Computed values

compound, case, functional, remark, result
chlorine at the coincidence-lattice interface of iridium (111) with the nitrogen-terminated (111) face of TiN, "Γ = 1/1.02 atoms/nm², 16:13 interface supercell, twisted by 13.9°, TiN lattice strained 0.8% and 0.8%", r2SCAN, "not checked against measurements; an idealized interface, with no sites tried inside the TiN", solute segregation energy to the free Ir fracture surface relative to a substitutional site in bulk Ir (negative if bound) -6.48 eV
Zn at the Σ11 (113)[1-10] symmetric tilt grain boundary in fcc Ir, one solute atom per 0.86 nm², r2SCAN, not checked against measurements, "free-surface segregation energy, ΔE_seg^FS, relative to substitutional solute in bulk Ir, for the lowest-energy site on either fracture surface (negative = segregation favored) -1.25 eV"
"Cl at the Ir/TaN coincidence phase boundary, (111) plane of Ir against the Ta-terminated (0001) plane of WC-type TaN", "Γ = 1/1.02 atoms/nm², 16:13 interface supercell, twisted by 13.9°, TaN lattice strained 2.7% and 2.7%", r2SCAN, "not checked against measurements; an idealized interface, with no sites tried inside the TaN; the host has moments that may be an artifact; the conductor would break within itself first", solute segregation energy to the free Ir fracture surface relative to a substitutional site in bulk Ir (negative if bound) -6.28 eV